First-principles data

Within GGA-PBEsol, a neutral N vacancy (site 2 of 4) in HfZr6N7 (space group C2/m) (28-atom cell, from the pure elements) is found to have a defect formation enthalpy ΔHf of 3.43 eV.